{"compound": "Ca2Ni7ZnP3", "space_group": "I-4m2", "system": "neutral Zn monovacancy (V(Zn))", "method": "DFT-r2SCAN", "vacancy-induced Δμ_tot [μB]": 0.00}
{"compound": "BaCo2(AsO4)2", "space_group": "R-3", "system": "neutral O vacancy", "method": "DFT-r2SCAN", "vacancy-induced Δμ_tot [μB]": 0.00}
{"compound": "PuNi3-type YNi3", "system": "neutral Y monovacancy (V(Y))", "method": "DFT-r2SCAN", "vacancy-induced Δμ_tot [μB]": 1.15}
{"compound": "SrPdCd2", "space_group": "Cmcm", "system": "neutral Sr monovacancy (V(Sr))", "method": "DFT-r2SCAN", "vacancy-induced Δμ_tot [μB]": 0.00}
{"compound": "Y2Co3Al9", "space_group": "Cmcm", "system": "neutral Co monovacancy (V(Co))", "method": "DFT-r2SCAN", "vacancy-induced Δμ_tot [μB]": 0.00}
{"compound": "ZrTa2C3", "space_group": "P-3m1", "system": "neutral C monovacancy (V(C))", "method": "DFT-r2SCAN", "vacancy-induced Δμ_tot [μB]": 0.00}
{"compound": "Al2GeS", "space_group": "I-42d", "system": "neutral S monovacancy (V(S))", "method": "r2SCAN+rVV10", "vacancy-induced Δμ_tot [μB]": 0.00}
{"compound": "LiLa2RuO6", "space_group": "P2_1/c", "system": "neutral O monovacancy (V(O))", "method": "DFT-PBEsol", "vacancy-induced Δμ_tot [μB]": 1.08}
{"compound": "LaGeS3", "space_group": "P2_1/c", "system": "neutral S monovacancy (V(S))", "method": "r2SCAN+rVV10", "vacancy-induced Δμ_tot [μB]": 0.00}
{"compound": "AgGaTeSe", "space_group": "Cc", "system": "neutral Ag monovacancy (V(Ag))", "method": "r2SCAN+rVV10", "vacancy-induced Δμ_tot [μB]": 0.00}
{"compound": "AgCdInS3", "space_group": "C222_1", "system": "neutral Ag monovacancy (V(Ag))", "method": "r2SCAN+rVV10", "vacancy-induced Δμ_tot [μB]": 0.00}
{"compound": "Cu2CdSiSeS3", "space_group": "Cm", "system": "neutral Cu vacancy", "method": "DFT-r2SCAN", "vacancy-induced Δμ_tot [μB]": 0.00}
{"compound": "Cu2MgSnSe4", "space_group": "I-4", "system": "neutral Se vacancy", "method": "DFT-r2SCAN", "vacancy-induced Δμ_tot [μB]": 0.00}
{"compound": "Dy2O3", "space_group": "Ia-3", "system": "neutral O monovacancy (V(O))", "method": "DFT-r2SCAN", "remark": "4f moments left out", "vacancy-induced Δμ_tot [μB]": 0.00}
{"compound": "V2InN", "space_group": "P6_3/mmc", "system": "neutral In monovacancy (v(In))", "method": "DFT-r2SCAN", "vacancy-induced Δμ_tot [μB]": 0.00}
{"compound": "Cu3SbS4", "space_group": "Pmn2_1", "system": "neutral S monovacancy (V(S))", "method": "HSE06+D3", "vacancy-induced Δμ_tot [μB]": 0.00}
{"compound": "Sr8Mn2FeN8", "space_group": "C2/m", "system": "neutral N vacancy", "method": "DFT-r2SCAN", "vacancy-induced Δμ_tot [μB]": 1}
{"compound": "Ag6SiO4(SO4)", "space_group": "I4_1/amd", "system": "neutral Ag monovacancy (V(Ag))", "method": "DFT-r2SCAN", "vacancy-induced Δμ_tot [μB]": 0.00}
{"compound": "Mn3OF5", "space_group": "C2/m", "system": "neutral Mn vacancy", "method": "r2SCAN+U", "vacancy-induced Δμ_tot [μB]": 4.99}
{"compound": "pyrite-type MgTe2", "space_group": "Pa-3", "system": "neutral Mg vacancy", "method": "DFT-r2SCAN", "vacancy-induced Δμ_tot [μB]": 0.00}
{"compound": "CuHg2GaS4", "space_group": "I-4", "system": "neutral S monovacancy (V(S))", "method": "DFT-HSE06", "vacancy-induced Δμ_tot [μB]": 0.00}
{"compound": "AgIn2AlAs2Te2", "space_group": "P-4m2", "system": "neutral Ag vacancy", "method": "r2SCAN+rVV10", "vacancy-induced Δμ_tot [μB]": 0.00}
{"compound": "ZrTi4N6", "space_group": "Cmcm", "system": "neutral N monovacancy (V(N))", "method": "DFT-r2SCAN", "vacancy-induced Δμ_tot [μB]": 0.00}
{"compound": "WN2", "space_group": "P6_422", "system": "neutral W monovacancy (V(W))", "method": "DFT-r2SCAN", "vacancy-induced Δμ_tot [μB]": 2}